Calculated properties

| Formula | Method | Remark | Result |
|---|---|---|---|
| glassy Si-Sr-Y-O (cation ratio Si:Sr:Y = 71:16:13) | r2SCAN+rVV10 | a learned potential made the glass | density 3.121 g/cm3; tensile modulus 67.7 GPa; average cation coordination number 4.81; mean nearest-neighbour bond distance 1.975 Å; formation energy relative to the pure elements -3.15 eV/atom |
| non-crystalline HfSiAlON (15.3 at.% Hf, 11 at.% Si, 10.2 at.% Al, 54.6 at.% O and 8.9 at.% N) | r2SCAN with HSE06's shift | a learned potential made the glass | calculated Tauc gap 4.63 eV; refractive index at 633 nm 1.883 |
| non-crystalline S-As (26 at.% As, balance S) | r2SCAN | a learned potential made the glass | static dielectric constant 7.16 |
| amorphous Al27Hf26W24Nb23 oxide | r2SCAN+rVV10 | a learned potential made the glass | density 5.617 g/cm3; tensile modulus 78.2 GPa; average cation coordination number 5.21; mean nearest-neighbour bond distance 1.926 Å; formation energy relative to the pure elements -2.93 eV/atom |
| non-crystalline zirconium lanthanum tantalum hafnium oxide (Zr$_{0.53}$La$_{0.26}$Ta$_{0.11}$Hf$_{0.1}$O$_{1.925}$) | r2SCAN | a learned potential made the glass | static dielectric constant 22.0 |
| non-crystalline ITZO (In:Zn:Sn = 40:32:28) | r2SCAN | a learned potential made the glass | static dielectric constant 16.2 |
| non-crystalline Se-Ge (5 at.% Ge, balance Se) | r2SCAN | a learned potential made the glass | static dielectric constant 8.29 |
| non-crystalline hafnium magnesium lanthanum oxide (Hf$_{0.76}$Mg$_{0.19}$La$_{0.05}$O$_{1.785}$) | r2SCAN+rVV10 | a learned potential made the glass | density 8.508 g/cm3; tensile modulus 140 GPa; average cation coordination number 6.22; mean nearest-neighbour bond distance 2.118 Å; formation energy relative to the pure elements -3.63 eV/atom |